Crystal  Symmetry  Functional  Remark  Highest-frequency Γ mode without LO–TO splitting [cm⁻¹]
KNaH2  P4/mmm  LDA  without LO-TO splitting  856